## (101) surface of α-cristobalite SiO$_{2}$ with 4.9 Q³ silanols per nm², reaction O-H* + Ta(NtBu)(NMe2)3 → O-Ta(NtBu)(NMe2)2* + HNMe2 (first ligand exchange), simulation cell of area 1.63 nm²
transition-state theory on rev-vdW-DF2//r2SCAN+rVV10 results
remark: r2SCAN+rVV10 missed its lab check on barriers; a barrierless path may exist; a lower path may exist
log10 of the rate constant of crossing the barrier in s⁻¹ (from the adsorbed state, 100 °C): 11.6
log10 of the rate constant of crossing the barrier in s⁻¹ (from the adsorbed state, 200 °C): 11.7
log10 of the rate constant of crossing the barrier in s⁻¹ (from the adsorbed state, 300 °C): 11.9
log10 of the rate constant of crossing the barrier in s⁻¹ (from the adsorbed state, 400 °C): 11.9